Computed values

According to r²SCAN+rVV10//rev-vdW-DF2, H abstraction from N₂H₄* to give NH₂NH* and H* on Mo(321) bearing 1.2 PhEt per nm² (1.67 nm² cell, PhEt: ethylbenzene) (remark: the same calculation in rev-vdW-DF2 missed its lab check on clean surfaces' barriers; any barrier to entering the layer is left out) has an energy of the transition state relative to the gas-phase reactant of -1.30 eV. According to optB88-vdW//rev-vdW-DF2, the elementary step N₂H₄* → NH₂NH* + H* on CO-covered Ru(0001) with 9.8 preadsorbed CO per nm² (surface cell area 1.02 nm²) (remark: the same calculation in rev-vdW-DF2 missed its lab check on clean surfaces' barriers; any barrier to entering the layer is left out) has an energy of the transition state relative to the gas-phase reactant of -0.99 eV.